Calculated properties

When SiC (polytype 3C, space group F-43m, dopant Pb, C-site dopant occupancy 6.25%, concentration 3.0×10²¹ cm⁻³) (periodic impurity array (q = 0), undoped r2SCAN latt. params., site sym. -43m) is calculated with r²SCAN (remark: not checked against measurements), the interatomic distance from Pb averaged over its first nearest neighbors (1NN) is 2.301 Å, the off-centre displacement of lead is 0.00 Å and the mean NN distance dNN of the replaced atom (undoped host) is 1.887 Å.